At the DD-PBE0 level, Au substituting for Si at the Σ5 (210)[001] symmetric tilt grain boundary in diamond-cubic Si (charge state q = 0, one solute per 0.99 nm² of boundary) (remark: not checked against measurements) shows a solute binding energy at the most stable site relative to a substitutional site in bulk Si, negative if bound of -0.77 eV.